First-principles data

With r2SCAN meta-GGA, we obtain for the (110) surface of Ba2SrGa in No. 123 (slab thickness = 11.6 Å) a mean nearest-neighbour distance of 3.609 Å, an extent of the slab's atomic coordinates along the surface normal of 8.889 Å and a shortest interatomic contact of 3.398 Å.
Calculations on the (001) surface of Pd3Ag8 in No. 12 (slab thickness = 9.8 Å) with r2SCAN meta-GGA yield a mean nearest-neighbour distance of 2.802 Å, an extent of the slab's atomic coordinates along the surface normal of 8.917 Å and a shortest interatomic contact of 2.783 Å.